Calculated properties

PbZrO3 in Pbam, Au on Zr's site, with the pure elements as reservoirs
functional: r2SCAN with HSE06 band edges
remark: not checked against measurements
midgap formation energy: 10.13 eV
most stable charge state with the Fermi level at midgap: -3 e

Si2CN4 in Aea2, phosphorus substituting for nitrogen, Wyckoff 8b, 1 × C at ⟨d⟩ = 1.21 Å, all Δμ = 0 relative to the elements
functional: HSE06
remark: not checked against measurements
midgap formation energy: 2.71 eV
most stable charge state with the Fermi level at midgap: 0.00 e
formation energy E_f of the defect with charge +2 for a Fermi level at the top of the valence band: 0.47 eV
formation energy E_f of the defect with charge +1 for a Fermi level at the top of the valence band: 1.51 eV
formation energy E_f of the defect with charge 0 for a Fermi level at the top of the valence band: 2.71 eV

4H-SiC, phosphorus substituting for carbon, at the 2a Wyckoff position, CN = 4 (Si), d_avg = 1.89 Å, Δμ_i = 0 for all exchanged species, referenced to the pure elements
functional: rev-vdW-DF2 with HSE06 band edges
remark: not converged with the cell's size; not checked against measurements
midgap formation energy: 1.90 eV
most stable charge state with the Fermi level at midgap: 1 e

diamond-cubic Ge in Fd-3m, interstitial H, with the pure elements as reservoirs
functional: HSE06
remark: an unsure finite-size correction; not checked against measurements
midgap formation energy: 1.52 eV
most stable charge state with the Fermi level at midgap: 1 e
formation energy E_f of the defect with charge +1 for a Fermi level at the top of the valence band: 1.14 eV
formation energy E_f of the defect with charge -1 for a Fermi level at the top of the valence band: 2.04 eV

B20 RuSi, copper in an interstitial position, using elemental reference phases for the atomic chemical potentials
functional: rev-vdW-DF2 with HSE06 band edges
remark: an unsure finite-size correction; a lower state may be missing; not checked against measurements
midgap formation energy: 3.63 eV
most stable charge state with the Fermi level at midgap: 1 e

cassiterite (SnO2), silicon substituting for tin, using elemental reference phases for the atomic chemical potentials
functional: r2SCAN with HSE06 band edges
remark: not checked against measurements
midgap formation energy: -1.60 eV
most stable charge state with the Fermi level at midgap: 0.00 e

diamond (C), potassium in an interstitial position, using elemental reference phases for the atomic chemical potentials
functional: r2SCAN with HSE06 band edges
remark: a lower state may be missing; not converged with the cell's size; not checked against measurements
midgap formation energy: 27.99 eV
most stable charge state with the Fermi level at midgap: 1 e

YAG (Y3Al5O12) in Ia-3d, Si on O's site, with the pure elements as reservoirs
functional: r2SCAN with HSE06 band edges
remark: an unsure finite-size correction; not checked against measurements
midgap formation energy: 7.77 eV
most stable charge state with the Fermi level at midgap: 4 e

ordered Hf0.5Zr0.5O2 in P2_1, lanthanum substituting for hafnium, ordered alloy, elemental reference states for all atomic chemical potentials
functional: r2SCAN with HSE06 band edges
remark: not checked against measurements
midgap formation energy: 1.91 eV
most stable charge state with the Fermi level at midgap: -1 e

wurtzite ZnO, silicon substituting for zinc, using elemental reference phases for the atomic chemical potentials
functional: r2SCAN with HSE06 band edges
remark: not checked against measurements
midgap formation energy: -4.35 eV
most stable charge state with the Fermi level at midgap: 2 e

B-Ta2O5 in C2/c, Zn on Ta's site, with the pure elements as reservoirs
functional: rev-vdW-DF2 with HSE06 band edges
remark: not checked against measurements
midgap formation energy: 7.43 eV
most stable charge state with the Fermi level at midgap: -3 e

alpha-SnO, lithium substituting for tin, using elemental reference phases for the atomic chemical potentials
functional: HSE06
remark: an unsure finite-size correction; not checked against measurements
midgap formation energy: -1.80 eV
most stable charge state with the Fermi level at midgap: -1 e
formation energy E_f of the defect with charge -1 for a Fermi level at the top of the valence band: -1.63 eV

Al7BN8 in Cm, Ti on Al's site, an ordered alloy, on the 4b site with 4 N neighbours at a mean 1.90 Å, with the pure elements as reservoirs
functional: HSE06
remark: a hybrid suits this metal reservoir poorly; not checked against measurements
midgap formation energy: 0.19 eV
most stable charge state with the Fermi level at midgap: 1 e
formation energy E_f of the defect with charge +1 for a Fermi level at the top of the valence band: -2.34 eV
formation energy E_f of the defect with charge 0 for a Fermi level at the top of the valence band: 0.79 eV
formation energy E_f of the defect with charge -1 for a Fermi level at the top of the valence band: 5.17 eV
formation energy E_f of the defect with charge -2 for a Fermi level at the top of the valence band: 9.82 eV

h-BN in P6_3/mmc, arsenic in an interstitial position, using elemental reference phases for the atomic chemical potentials
functional: rev-vdW-DF2 with HSE06 band edges
remark: a lower state may be missing; not checked against measurements
midgap formation energy: 5.47 eV
most stable charge state with the Fermi level at midgap: 0.00 e

β-Si3N4, zirconium substituting for silicon, using elemental reference phases for the atomic chemical potentials
functional: rev-vdW-DF2 with HSE06 band edges
remark: not checked against measurements
midgap formation energy: 1.05 eV
most stable charge state with the Fermi level at midgap: 0.00 e

zinc-blende InSb, hydrogen in an interstitial position, using elemental reference phases for the atomic chemical potentials
functional: r2SCAN+rVV10 with HSE06 band edges
remark: an unsure finite-size correction; not checked against measurements
midgap formation energy: 0.87 eV
most stable charge state with the Fermi level at midgap: 1 e

cubic Y2O3, titanium in an interstitial position, using elemental reference phases for the atomic chemical potentials
functional: rev-vdW-DF2 with HSE06 band edges
remark: a lower state may be missing; an unsure finite-size correction; not checked against measurements
midgap formation energy: 0.79 eV
most stable charge state with the Fermi level at midgap: 3 e

1T-HfS2 in P-3m1, interstitial H, with the pure elements as reservoirs
functional: rev-vdW-DF2 with HSE06 band edges
remark: not checked against measurements
midgap formation energy: 0.27 eV
most stable charge state with the Fermi level at midgap: 1 e

zinc-blende GaAs in F-43m, magnesium in an interstitial position, using elemental reference phases for the atomic chemical potentials
functional: HSE06
remark: a lower state may be missing; not checked against measurements
midgap formation energy: 1.27 eV
most stable charge state with the Fermi level at midgap: 2 e
formation energy E_f of the defect with charge +2 for a Fermi level at the top of the valence band: -0.09 eV

zinc-blende GaSb, silicon substituting for gallium, using elemental reference phases for the atomic chemical potentials
functional: r2SCAN+rVV10 with HSE06 band edges
remark: an unsure finite-size correction; not checked against measurements
midgap formation energy: 1.15 eV
most stable charge state with the Fermi level at midgap: 1 e

zinc-blende InP in F-43m, zinc in an interstitial position, using elemental reference phases for the atomic chemical potentials
functional: HSE06
remark: a lower state may be missing; not checked against measurements
midgap formation energy: 1.25 eV
most stable charge state with the Fermi level at midgap: 2 e
formation energy E_f of the defect with charge +2 for a Fermi level at the top of the valence band: -0.17 eV
formation energy E_f of the defect with charge +1 for a Fermi level at the top of the valence band: 1.09 eV

α-CaF2, indium substituting for calcium, using elemental reference phases for the atomic chemical potentials
functional: r2SCAN with HSE06 band edges
remark: not checked against measurements
midgap formation energy: 4.76 eV
most stable charge state with the Fermi level at midgap: 1 e

ZnInGaO4 in R3m, boron substituting for indium, using elemental reference phases for the atomic chemical potentials
functional: HSE06
remark: not checked against measurements
midgap formation energy: 0.40 eV
most stable charge state with the Fermi level at midgap: 0.00 e
formation energy E_f of the defect with charge +2 for a Fermi level at the top of the valence band: -1.25 eV
formation energy E_f of the defect with charge 0 for a Fermi level at the top of the valence band: 0.40 eV

zinc-blende ZnTe, copper in an interstitial position, using elemental reference phases for the atomic chemical potentials
functional: HSE06
remark: a lower state may be missing; not checked against measurements
midgap formation energy: 1.36 eV
most stable charge state with the Fermi level at midgap: 1 e
formation energy E_f of the defect with charge +1 for a Fermi level at the top of the valence band: 0.20 eV